Computed values

Within PBEsol, HfZrSiGeO8 (I-4m2) is found to have a formation energy per atom of -2.95 eV atom⁻¹.
Within PBE, Co3Cd2C (P4332) is found to have a formation energy per atom of 0.46 eV atom⁻¹.
Within revPBE, Mo₆AlPt (#200) is found to have a formation energy per atom of -0.18 eV atom⁻¹.
Bi2RuAlO6 (Fm-3m) was studied in PBEsol, where its formation energy per atom equals -1.47 eV atom⁻¹.
Within PET-MAD-S 1.6 (machine-learned potential), MoSbBr (#187) (remark: doubtful: it includes the strain energy of another functional's geometry) is found to have a formation energy per atom of 0.07 eV atom⁻¹.
CoAg (#166) was studied in r²SCAN, where its formation energy per atom equals 0.41 eV atom⁻¹.
Within r²SCAN, ordered Ge₁.₅Si₁.₅N₄ (#146) (remark: doubtful: it includes the strain energy of another functional's geometry) is found to have a formation energy per atom of -0.65 eV atom⁻¹.
Within PET-OMat-S (machine-learned potential), MnFe₃ (#166) is found to have a formation energy per atom of 0.05 eV atom⁻¹.
Within MACE-MPA-0 (machine-learned potential), TiWCN (#160) is found to have a formation energy per atom of -0.77 eV atom⁻¹.
TaNSe (#14) was studied in r²SCAN, where its formation energy per atom equals -0.83 eV atom⁻¹.
RbNiSO₄ (#4) was studied in PBE+U, where its formation energy per atom equals -1.70 eV atom⁻¹.
Within rev-vdW-DF2, ordered MoS₀.₅Se₀.₅Te (#187) (P6̄m2 chemical order, 14% hetero-pairs) is found to have a formation energy per atom of -0.50 eV atom⁻¹.
Ba₂ZrNbO₆ (#225) was studied in PBEsol, where its formation energy per atom equals -3.17 eV atom⁻¹.
Sr₂BiNbTe₆ (#164) was studied in PBE (remark: doubtful: it includes the strain energy of another functional's geometry), where its formation energy per atom equals -0.57 eV atom⁻¹.
Within SevenNet-l3i5 (machine-learned potential), Co₃Ni₂Si₁₀ (#71) is found to have a formation energy per atom of -0.46 eV atom⁻¹.
NbW₂Mo (#47) was studied in PBEsol, where its formation energy per atom equals -0.08 eV atom⁻¹.
CuAlTe₂ (#166) was studied in PBE, where its formation energy per atom equals -0.14 eV atom⁻¹.
CoAuCu₂Zn₄ (#47) was studied in WC (remark: doubtful: it includes the strain energy of another functional's geometry), where its formation energy per atom equals -0.08 eV atom⁻¹.
Within PBEsol, ZrSiC2 (P3m1) is found to have a formation energy per atom of -0.05 eV atom⁻¹.
TaRuCoIn (#99) was studied in PBE, where its formation energy per atom equals -0.19 eV atom⁻¹.
Within PBEsol, Sr2NbTiO6 (I4/m) is found to have a formation energy per atom of -3.14 eV atom⁻¹.
β-cristobalite SiO₂ (#227) was studied in MACE-MPA-0 (machine-learned potential), where its formation energy per atom equals -2.97 eV atom⁻¹. In the lab, it shows a formation enthalpy of -905.5 kJ/mol (high cristobalite, 298 K).
Pd₂AgRu (#225) was studied in r²SCAN (remark: doubtful: it includes the strain energy of another functional's geometry), where its formation energy per atom equals 0.29 eV atom⁻¹.
Within MS2, Mg₂TlCd (#216) is found to have a formation energy per atom of 0.03 eV atom⁻¹.